compound	symmetry	system	theory	remark	result
orthorhombic Zn(dca)2	Pnma	hole carriers	HSE06+SOC	The holes are so heavy that they may hop rather than move in bands, which the calculation assumes	Seebeck coefficient (1e+18 cm⁻³ doping, 600 K) 835 μV K⁻¹; Seebeck coefficient (1e+19 cm⁻³ doping, 600 K) 636 μV K⁻¹; Seebeck coefficient (1e+20 cm⁻³ doping, 600 K) 438 μV K⁻¹; Seebeck coefficient (1e+21 cm⁻³ doping, 600 K) 236 μV K⁻¹
rhombohedral Rh3InSnSe2	R-3m	-	DFT (r2SCAN)	-	rms vibrational amplitude of rhodium along a single axis at T = 0 K 0.040 Å; rms vibrational amplitude of indium along a single axis at T = 0 K 0.039 Å; rms vibrational amplitude of tin along a single axis at T = 0 K 0.039 Å; rms vibrational amplitude of selenium along a single axis at T = 0 K 0.039 Å
weberite-type Ho3TaO7	-	-	DFT (r2SCAN)	-	maximum longitudinal piezoelectric stress coefficient 0.15 C/m²; maximum longitudinal piezoelectric strain coefficient 0.8 pC/N; largest shear piezoelectric modulus d 3.5 pC/N; hydrostatic d coefficient magnitude 0.0 pC/N; maximum longitudinal g coefficient 4.3 mV m/N; highest electromechanical coupling constant K² (thickness mode) 0.0 %
Sr2Mn2O4Se	Pnma	-	DFT (r2SCAN)	-	average on-site harmonic force constant for strontium 108 N/m; average on-site harmonic force constant for manganese 317 N/m; average on-site harmonic force constant for oxygen 199 N/m; average on-site harmonic force constant for selenium 60 N/m
orthorhombic BaNd2NiO5	Immm	-	r2SCAN+U	-	formation energy per atom -3.00 eV atom⁻¹
Sm2Sn2O7	Fd-3m	-	DFT (r2SCAN)	-	total (electronic + ionic) dielectric constant 17.5
triclinic Na6Be8O11	P-1	hole carriers	r2SCAN+SOC	-	Seebeck coefficient (1e+18 cm⁻³ doping, 900 K) 826 μV K⁻¹; Seebeck coefficient (1e+19 cm⁻³ doping, 900 K) 628 μV K⁻¹; Seebeck coefficient (1e+20 cm⁻³ doping, 900 K) 430 μV K⁻¹; Seebeck coefficient (1e+21 cm⁻³ doping, 900 K) 231 μV K⁻¹
orthorhombic Cu3TaSe2S2	Cmm2	-	DFT (r2SCAN)	-	highest infrared-active longitudinal optical mode frequency 415 cm⁻¹